First-principles data

tetragonal Pd8Fe (I4/mmm), FM / DFT (PBEsol) / density of states within about 0.4 eV of the Fermi level 1.074 states/eV per atom / spin polarisation near the Fermi level -16.07 % / largest spin moment on one atom 3.280 μB
Ti5CuNi2 (P4/mmm) / DFT (r2SCAN) / density of states within about 0.4 eV of the Fermi level 1.468 states/eV per atom / energy relative to the I4/mmm order -0.683 meV/atom
orthorhombic AlB5N3As3 (Amm2) / r2SCAN+rVV10 / density of states within about 0.4 eV of the Fermi level 0.191 states/eV per atom
cubic Sc3As4 (I-43d), using the U3As4 cell parameters / MS0 / density of states within about 0.4 eV of the Fermi level 0.662 states/eV per atom
monoclinic HfTaC2 (C2/m), using the TaNbC2 cell parameters / DFT-LDA / density of states within about 0.4 eV of the Fermi level 0.259 states/eV per atom
hexagonal WNb2TaSe8 (P-6m2) / hybrid DFT (HSE06) / density of states within about 0.4 eV of the Fermi level 0.426 states/eV per atom
Ag8In3Sn (R3m), +3% uniaxial strain along [0001] / HSE12 (remark: doubtful) / density of states within about 0.4 eV of the Fermi level 0.296 states/eV per atom
trigonal Pt5SSe8Te (P3m1), under biaxial strain of +2% in the (0001) plane, other dimensions fixed / rev-vdW-DF2 (remark: doubtful) / density of states within about 0.4 eV of the Fermi level 0.336 states/eV per atom
orthorhombic AgPSe (Pnma), under biaxial strain of +1.6% in the (001) plane, other dimensions fixed / DFT (r2SCAN) / density of states within about 0.4 eV of the Fermi level 0.125 states/eV per atom / energy relative to the unstrained cell 3.849 meV/atom / mean in-plane stress, positive in tension 1.694 GPa
rhombohedral Pd4CaO8 (R-3m), using the BaPd4O8 cell parameters / hybrid DFT (HSE06) / density of states within about 0.4 eV of the Fermi level 0.482 states/eV per atom
tetragonal MoV3C4 (P4/mmm) / DFT (r2SCAN) / density of states within about 0.4 eV of the Fermi level 0.552 states/eV per atom
hexagonal Ir2BC (P-6m2) / vdW-DF-cx / density of states within about 0.4 eV of the Fermi level 0.440 states/eV per atom
triclinic In2Au3Pd2Ni2 (P1), ordered P1 structure / DFT (PBEsol) / density of states within about 0.4 eV of the Fermi level 0.520 states/eV per atom / energy relative to the Cm order -9.786 meV/atom
tetragonal Ni2NpSi2 (I4/mmm), under biaxial strain of +2.25% in the (110) plane / mBEEF / density of states within about 0.4 eV of the Fermi level 0.917 states/eV per atom / spin polarisation near the Fermi level -6.89 % / largest spin moment on one atom 3.437 μB
tetragonal GaNiZr4 (P4/mcc), pressure: 12 GPa / DFT-LDA / density of states within about 0.4 eV of the Fermi level 1.141 states/eV per atom
rhombohedral Sc8AsP3Se4 (R-3m) / MS0 / density of states within about 0.4 eV of the Fermi level 0.371 states/eV per atom
orthorhombic GaAl2Pd3Zr3 (Amm2), Amm2 ordering, 33% unlike pairs / DFT (r2SCAN) / density of states within about 0.4 eV of the Fermi level 0.450 states/eV per atom
monoclinic Pt3TaSe8 (C2/m), pressure: 8 GPa / rVV10 / density of states within about 0.4 eV of the Fermi level 0.370 states/eV per atom
trigonal ZrSc2Sr3O9 (P-3m1) / DFT-LDA / density of states within about 0.4 eV of the Fermi level 0.737 states/eV per atom
orthorhombic Ir2Ti (Pnma) / OFR2 / density of states within about 0.4 eV of the Fermi level 0.637 states/eV per atom / energy relative to the Cmmm structure 44.46 meV/atom
trigonal PtTeSe (P-3m1) / MN15-L / density of states within about 0.4 eV of the Fermi level 0.334 states/eV per atom
trigonal Pt2V2Se7Te (P3m1), non-spin-polarized / rVV10 / density of states within about 0.4 eV of the Fermi level 0.661 states/eV per atom / energy relative to the ferromagnetic start 169.0 meV per V atom
orthorhombic Pt5RhMg6 (Cmmm), -3% uniaxial strain parallel to [010] / DFT (PBEsol) / density of states within about 0.4 eV of the Fermi level 0.279 states/eV per atom / energy relative to the unstrained cell 3.271 meV/atom / uniaxial stress, positive in tension -2.685 GPa